MnPd8 (I4/mmm, #139) by AM05 → density of states N(E) averaged over approximately E_F ± 0.2 eV 1.425 states/eV per atom, DOS spin polarization near E_F 10.81 %, maximum local spin moment 3.848 μB
CoMnS4V (Cm, #8), magnetic ordering: 120° spiral by AM05 (remark: doubtful: it includes the strain energy of another functional's geometry) → ΔE vs. the calculation with initially parallel spins 50.52 meV per Mn atom
Cl4F2K2Se (I4/mmm, #139) by SevenNet-l3i5 (machine-learned potential) → average volume per atom 25.5 Å³/atom
Zr3AlSe (Cmcm) by DFT-r2SCAN → formation energy -0.77 eV per atom
Ag4Al5Cu (P4/mmm, #123), at the lattice parameters of Rh4CuAl5 by DFT-r2SCAN → density of states N(E) averaged over approximately E_F ± 0.2 eV 0.279 states/eV per atom
B3Fe2Ir (R32, #155) by PET-OMat-S (machine-learned potential) → formation energy -0.19 eV per atom
Nb7Ni6 (R-3m), +2% uniaxial strain along [1-100], other dimensions held by DFT-r2SCAN → density of states N(E) averaged over approximately E_F ± 0.4 eV 1.019 states/eV per atom, strain-induced change in total energy 5.396 meV atom⁻¹, uniaxial normal stress (compression negative) 6.507 GPa
H6N4NiO4 (C2/m, #12) by rev-vdW-DF2 (remark: doubtful) → m_h* (harmonic average over directions) 6.453 m_0